Computed values

crystal; system; method; remark; result
O vacancy with 2 neighboring O replaced by 2 N, near the a-HfO₂/a-In₃GaZn₂O₈ interface; distance from interface 1 into the amorphous In₃GaZn₂O₈: 0.5 Å; r2SCAN meta-GGA; "one site in one model; a metastable level in HSE06; the glass itself may hold the carrier; the same calculation in HSE06 missed its lab check"; transition level above valence band of amorphous In3GaZn2O8 (+1/0) 0.57 eV
an O vacancy near the interface of amorphous Al2O3 on amorphous In3GaZn2O8; 3.2 Å into the amorphous Al2O3 from interface 1, at a site bonded to 3 Al; HSE06 hybrid DFT; "one site in one model; one charge is only metastable; not converged with the cell's size; a lower structure may be missing; this method missed its lab check"; "transition level above valence band of amorphous In3GaZn2O8 (+2/+1) 4.43 eV; transition level below conduction band of amorphous In3GaZn2O8 (+2/+1) -2.17 eV; transition level above valence band of amorphous Al2O3 (+2/+1) 4.41 eV; transition level below conduction band of amorphous Al2O3 (+2/+1) 1.02 eV; transition level above valence band of amorphous In3GaZn2O8 (+2/0) 3.56 eV; transition level below conduction band of amorphous In3GaZn2O8 (+2/0) -1.30 eV"